Computed values

A Si atom (bonded to 1 O at 1.62 Å, 2 N at 1.70 to 1.77 Å and 1 S at 2.12 Å; bonded to the added S; 3.6 Å into the amorphous Si4O5N2 from the interface) at an N dangling bond (backed by two Si) with S in place of the N (charge 0; 4.0 Å into the amorphous Si4O5N2 from the interface) in a stack of Si(001)–Si₄O₅N₂ interface was studied in HSE06 ΔSCF (remark: atoms' shifts narrowly missed their lab check; one small model of the interface; the frozen core made Si's shifts 12% too large in test molecules), where its change in the same atom's Si 2p binding energy on introducing the defect equals 0.05 eV.

Within ωB97M-V//r2SCAN+rVV10, the reaction OH* + EtOH → OEt* + H2O (surface group's replacement) on hydroxylated bixbyite In₂O₃(111) surface with a bridging OH density of 3.4 nm⁻² (1.78 nm² simulation cell) (remark: not checked against measurements; the barrier may be largely the molecule's release from another site) is found to have an activation barrier relative to the adsorbed state of 0.51 eV, an ETS relative to separated reactants of -0.73 eV, a reverse barrier relative to an intermediate state of 0.27 eV and an effective energy barrier including the desorption step (largest climb from any state to any later state) of 1.09 eV.

the reaction MoO2(acac)2* → MoO2(CH3C(O)CHC(CH2)O)(acac)* + H* on Mo(321) (acac: acetylacetonate) was studied in rev-vdW-DF2 (remark: this method missed its lab check; the barrier may be far too high, as the path may not begin at the reactant's lowest pose), where its transition-state energy relative to the adsorbed reactant equals 0.59 eV.

Within r2SCAN, vacancy-assisted Li migration in Ru₂Al₃ (I4/mmm, No. 139) (on the Al sublattice, in a pair with one Al vacancy) is found to have a Bader charge of Li in the lowest-energy configuration of 0.84 e, a local magnetic moment on Li in the most stable configuration of 0 μB, a defect relaxation volume in the ground state of -7.2 Å³, a d_min(Li-Ru) in the lowest-energy configuration of 2.57 Å and a d_min(Li-Al) in the lowest-energy configuration of 2.61 Å.

Within r2SCAN on HSE06 geometries, Nb at the Zr position adjacent to interstitial H in monoclinic ZrO₂ (charge +1, spin 1/2, about C1 symmetry, nucleus: Zr with 7 O at 2.05 to 2.28 Å, 3.43 Å from the atom with the most spin) (remark: not checked against measurements) is found to have an e²qQ/h (⁹¹Zr) of -24.5 MHz.

S at the As position adjacent to interstitial H in zinc blende GaAs (F-43m, No. 216) (charge +1, spin 1/2, about C3v symmetry, nucleus: As with 4 Ga at 2.44 to 2.45 Å, 8.52 Å from the atom with the most spin, mean of 3 alike) was studied in DD-PBE0 on HSE06 geometries (remark: this charge is never the stable one), where its atomic spin population (Voronoi partitioning) equals 0.014 electrons.

Within harmonic transition-state theory on optB88-vdW//rev-vdW-DF2, the reaction Si2H6* → 2 SiH3* on Si-terminated TaSi2(10-12) precovered with 7.9 CH3O per nm² (1.53 nm² cell) (remark: the same calculation in rev-vdW-DF2 missed its lab check on clean surfaces' barriers; the surface itself rearranges; the layer rearranges into a lower form than its reference; an adsorbed state may be short-lived; it may split as it lands; the layer has a lower arrangement that the search missed; counts from the reactant's rearranged layer; the top may be too high, as its layer is in a higher form than the reactant's; the search may have missed a lower arrangement of the layer; may include a further rebuilding of the surface) is found to have a log10 of the forward rate coefficient in s⁻¹ at 200 °C of -13.2, a log10 of the forward rate coefficient in s⁻¹ at 300 °C of -9.2 and a log10 of the forward rate coefficient in s⁻¹ at 400 °C of -6.4.

Within rev-vdW-DF2, an ordered monolayer of the phosphonic acid C10H6F17O3P (R-PO(OH)2 → RPO3H* + ½ H2, R = 1H,1H,2H,2H-perfluorodecyl) on clean RuAl(110) surface (remark: not checked against measurements; r2SCAN+rVV10's magnetism here may be an artefact; a small difference, which magnifies errors) is found to have a reaction energy per additional molecule as coverage goes from 2.28 to 2.66 nm⁻² (negative if favourable) of -2.4 eV and a reaction energy per additional molecule as coverage goes from 2.66 to 3.19 nm⁻² (negative if favourable) of -3.4 eV.

Within r2SCAN+rVV10, W(CO)6 adsorbed on bare rutile TiO2(110) (coverage 0.87 per nm², intact) is found to have a length of the shortest adsorbate-to-surface O-Ti bond of 2.53 Å, a largest W-C bond length change upon adsorption of 0.014 Å and a largest C-O bond length change upon adsorption of 0.010 Å.

The band of the rock of AsH2 bonded to Ge (one mode per cell) at the reacting site after the step AsH3(g) → AsH2* + H* (at the two atoms of one dimer (bare Ge and bare Ge)) on clean Si(001)-2×1, with its top two layers of Ge (slab model with a cell area of 2.4 nm²) was studied in PBEsol (remark: the product may have lower forms), where its harmonic vibrational frequency equals 594 1/cm.

the second transition state of Ge-Ge bond rupture in GeH₂(OH)-GeH₃, modelling germanium, by NH₂O⁻(aq) (3 further explicit waters, etchant at 1 mol/L, associative path; at this point: Ge-Ge breaks) was studied in ωB97M-V/SMD//B3LYP-D4, where its Wiberg bond index of the Ge–Ge bond to the leaving group equals 0.15, its IAO atomic charge at the Ge centre equals 1.12 e and its IAO charge on the leaving Ge equals -0.38 e.

The reaction O-SiH3* + O → O-SiH2* + OH (hydrogen abstraction by a radical; following O-H* + SiH3(NiPr2) → O-SiH3* + HNiPr2; the grafted Si is bonded to one O of the surface) on hydroxylated α-cristobalite SiO₂(101) (single silanols, 4.9 OH/nm²) (computational cell spanning 1.63 nm^2) was studied in rev-vdW-DF2//r2SCAN+rVV10 (remark: not checked against measurements), where its reaction energy from separated reactants to separated products equals -0.67 eV, its energy of reaction with all products still adsorbed, relative to the isolated reactants equals -1.24 eV and its energy of desorption of the volatile reaction product equals 0.56 eV.

Within a mean-field microkinetic model on optB88-vdW//rev-vdW-DF2 (worse than guessing on published processes), thermal ALD of CuAl on Al/Cu-terminated η2-CuAl(001) (axes b < c < a) from Cu(P(CH3)3)(acac), then AlH(CH3)2 (doses: 10 Pa for 2 s then 100 Pa for 10 s, with 5 s purges, acac: acetylacetonate) (remark: this model missed its lab check; growth from the precursor alone may be false; the model has no sink for the precursor's carbon, so any that stays limits growth; saturation is unsure, as dense layers rebuild the surface; growth, with solid Al2O3 favoured; the co-reactant alone keeps depositing its own metal; the cycles swing, perhaps falsely, and their mean is taken) is found to have a net growth per cycle (GPC) of Al at 100 °C of 4.1 atoms/nm² and a net growth per cycle (GPC) of Cu at 100 °C of 3.8 atoms/nm².

Within HISS, a near-interfacial V_Si center in a HfO₂-on-Si(001) stack (1.6 Å into the Si from interface 2, the lower (001) face of Si against HfO2, at a site bonded to 4 Si, Fermi level at the VBM of Si, against Si) (remark: one site in one model; includes a wider rearrangement of the stack; not checked against measurements) is found to have an E^f (q = -2) of 5.06 eV.

Within r2SCAN, AlN:In,La (16.7 and 16.7 cat%, respectively), layered hexagonal structure with the layers fixed flat (no applied stress, one SQS realization with cell contents Al₃₂In₈La₈N₄₈) (remark: not checked against measurements) is found to have a lattice constant a of 3.490 Å and a c lattice parameter of 4.810 Å.

Hf at the Al position adjacent to Si at the Al position in alpha-Al₂O₃ (charge -1, spin 1/2, about C3 symmetry, nucleus: O with 4 Al at 1.86 to 1.98 Å, 3.0 Å from the atom with the most spin, mean of 3 alike) was studied in r2SCAN on HSE06 geometries (remark: this charge is never the stable one; in a test radical the isotropic part was over 25% off the all-electron value), where its isotropic hyperfine parameter a for ¹⁷O equals -35.9 MHz and its anisotropic ¹⁷O hyperfine coupling constant b (A∥ = a + 2b) equals -3.76 MHz.